First-principles data

hydroxylated monoclinic HfO<sub>2</sub>(-111) surface (2.3 terminal OH/nm², 2.3 bridging OH/nm²), C atom (bonded to 2 O and C) of intact adsorbed acetic acid, surface coverage 0.76 nm⁻² by PBEsol ΔSCF on r2SCAN+rVV10 geometries (remark: its lab check passed, but had no case like this; at best metastable, as a reacted form is lower; less sure, as electrons probably drifted into a level that the hole pulls down) -> C 1s XPS peak position on a binding-energy scale zeroed at the adsorbate-free surface's vacuum level and calibrated with one measured line 294.14 eV
bare, unpassivated (110) NiAl, C atom (bonded to 3 H and N; C-N 1.45 Å; one of 2 alike) of intact adsorbed Ti(NMe2)4, surface coverage 1.08 nm⁻² by PBEsol ΔSCF on r2SCAN+rVV10 geometries (remark: its lab check passed, but had no case like this; the hole is probably overscreened in this small cell; a charge-transfer final state, so the main line may lie higher) -> C 1s core-level binding energy relative to E<sub>F</sub> (calibrated against one experimental peak) 286.38 eV